Calculated properties

Crystal  Space group  Method  DOS near EF (about ±0.4 eV) [states/eV per atom]  Voigt–Reuss–Hill shear modulus [GPa]  Hill-averaged Young's modulus [GPa]  Poisson's ratio νH in the Hill approximation  vL (polycrystal) [km s⁻¹]  Aggregate shear-wave velocity VS [km s⁻¹]
Sc4Ni2GaGe4  C2/m, monoclinic  r²SCAN  0.435  65.17  163.6  0.255  5.775  3.312